Calculated properties

Q: What does LDA give for AuTa (P4/mmm, no. 123)?
A: The D(E) averaged from about 0.2 eV below to about 0.2 eV above EF is 0.686 states/eV per atom and the Fermi-surface average of vF is 6.187 10⁵ m/s.

Q: What does PET-OMAD-S (machine-learned potential) give for Sc4SeN3 (Pm-3m, no. 221)?
A: The cell volume per atom is 13 Å^3/atom.